{"formula": "SrZrPt2", "sg": "P4/mmm", "xc": "optB86b-vdW", "remark": "doubtful: it includes the strain energy of another functional's geometry", "formation energy per atom [eV per atom]": -0.94}
{"formula": "Tl2CO3", "sg": "C2/m", "case": "(001) surface, 12.8 Å slab", "xc": "r²SCAN+rVV10", "E_surf [J m⁻²]": 0.24}
{"formula": "YZn2Ga2", "sg": "I4/mmm", "case": "La substituting for Y, 11.1% La", "xc": "r2SCAN", "remark": "doubtful: differences from other cells or methods may come from unequal k-meshes, smearings or other settings", "DOS within ~0.4 eV of E_F [states/eV per atom]": 0.254}
{"formula": "MoRuGe2", "sg": "P21", "xc": "optB88-vdW", "volume per atom [A^3/atom]": 15.3}
{"formula": "AgHgSI", "sg": "P212121", "xc": "HSEsol", "calculated lowest direct bandgap [eV]": 2.457}
{"formula": "CaNiSiGe2", "sg": "I4mm", "case": "(100) surface, 4.2 Å slab", "xc": "TM", "DOS within ~0.2 eV of E_F [states/eV per atom]": 0.650}
{"formula": "SnSb2Te4", "sg": "R-3m", "case": "Ti replacing Sn, site fraction 1/4", "xc": "r²SCAN+rVV10", "remark": "doubtful: the run may have ended in a false, metastable or unconverged electronic or spin state", "net spin magnetic moment per cell [Bohr magnetons]": 1.96}
{"formula": "LaCu4P3", "sg": "P4/mmm", "xc": "LDA", "DOS within ~0.4 eV of E_F [states/eV per atom]": 0.358}